formula, system, method, remark, electron optical effective mass along a from the rigid bands of the pristine host at equal carrier density [m_e], Drude optical mass parallel to b for the undoped host bands rigidly filled with the same number of conduction electrons [m_e], rigid-band optical effective mass of the undoped host along c* at the same electron density [m_e]
β-Ga2O3 (C2/m) with Si on 1.67% of the Ga sites (6.3×10²⁰ cm⁻³), "periodic array of neutral dopants, site beside 4 O, at the undoped r2SCAN lattice, no spin-orbit coupling", r2SCAN, the same calculation in HSE06 missed its lab check, 0.398, 0.391, 0.382